Compound	System	Functional	Remark	ΔE_ZPE at the TS (vs. free gas + empty glass) [eV]	Zero-point contribution to the energy of reaction (referenced to the isolated molecule and pristine glass) [eV]
Al2SiO5 with an amorphous structure	reaction Si-O + NH3 → Si-NH2 + H-O of one molecule with one Si-O bond, for cleavage of one typical Si–O bond of length 1.66 Å, Si center bound to 4 O, departing O bound to 1 Si and 2 Al, angles at O of 106° and 116° to the bond	r²SCAN+rVV10	a learned potential made the glass; other bonds change too; the attacked bond doesn't fully break	0.07	0.13